Simulation summary

compound & system & theory & remark & mean O-P ICOHP (added O bonded to 1 In and 1 P, with at least one of those over 0.6 Å above it) [eV] & mean O-P bond order ICOBI (added O bonded to 1 In and 1 P, with at least one of those over 0.6 Å above it) & mean O-In ICOHP (added O bonded to 1 In and 1 P, with at least one of those over 0.6 Å above it) [eV] & mean O-In bond order ICOBI (added O bonded to 1 In and 1 P, with at least one of those over 0.6 Å above it) \\
\hline
initially bare InP(110), after adsorbing 8.2 O per nm² & 1.47 nm² cell & r2SCAN+rVV10 & a rebuilt layer, which a real surface needn't reach; from a provisional projection & -11.43 & 0.96 & -3.19 & 0.40 \\